Calculated properties

HSE06@PBE predicts that the (1 0 0) surface plane of orthorhombic Ga2AlAs3 [Imm2] (thickness t = 10.1 Å) has an ionization potential (IP) of 5.44 eV.

GGA-PBEsol predicts that hexagonal PbHCl [P6_3/mmc] has a unit-cell parameter a of 3.924 Å and a cell length c of 8.524 Å.

rVV10 predicts that monoclinic SnGeSb4Se4Te4 [Cm] has a mean Ge–neighbor distance (3 nearest neighbors) of 2.846 Å and a mean Sn–neighbor distance (3 nearest neighbors) of 2.995 Å.

GGA-PBE gives MgO [Fm-3m] a calculated VBM–CBM gap of 4.64 eV. In the lab, it shows a band gap of 7.8 eV (magnesia).

GGA-PBEsol gives the (10-10) surface plane of trigonal Co2NiSi6 [P-3m1] (thickness t = 13.1 Å) a mean nearest-neighbor separation of 2.271 Å, a film thickness t from the outermost nuclear positions of 11.86 Å and a minimum distance between any two atoms of 2.247 Å.

GGA-PBE gives orthorhombic ZrSnSiGeO8 [Pmmm] a conduction-band effective mass of 0.33 m0.

GGA-PBEsol predicts that the (1 0 0) surface plane of orthorhombic Sc3CoC4 [Immm] (thickness t = 8.5 Å) has a density of states within about 0.2 eV of the Fermi energy of 0.591 states/eV per atom.

GGA-PBEsol gives the (11-20) surface plane of alpha-ditantalum carbide [P-3m1] (thickness t = 7.7 Å) a γ_surf of 3.80 J m⁻².

PW91 predicts that fluorite-type platinum dialuminide [Fm-3m] has a calculated VBM–CBM gap of 0.00 eV. Experiment gives it a band gap of 0 eV (a metal, no gap).

BLYP+D3 gives the neutral Mg vacancy in hexagonal MgZn2O3 [P6_3mc] (periodic cell with 36 atoms) a cell spin magnetic moment of 1.946 Bohr magnetons and a maximum spin magnetic moment on a single atom of 0.377 Bohr magnetons.

GGA-PBEsol predicts that rhombohedral PdAu [R-3m] has a cell volume per atom of 15.7 Å³ per atom.

LDA predicts that zinc blende carborundum has a bulk modulus B of 229 GPa. In experiments on it, the bulk modulus is 211 GPa (B3, derived from elastic constants).

GGA-PBEsol gives the (11-20) surface plane of rhombohedral In2CS [R3m] (thickness t = 7.6 Å) a γ_surf of 0.86 J m⁻².

GGA-PBE predicts that the (11-20) surface plane of hexagonal TiSiC2 [P6_3mc] (thickness t = 4.8 Å) has an electron affinity of 4.07 eV.

GGA-PBE predicts that the (1 0 0) surface plane of orthorhombic AgCu2Sn [Ama2] (thickness t = 6.7 Å) has a mean nearest-neighbor separation of 2.685 Å, a film thickness t from the outermost nuclear positions of 4.818 Å and a minimum distance between any two atoms of 2.589 Å.

GGA-PBE gives the (11-20) surface plane of ilmenite-type lithium metatantalate (thickness t = 5.3 Å) a calculated VBM–CBM gap of 4.01 eV. Experimentally, bulk LiTaO3 (R3c) has a band gap of 4.7 eV.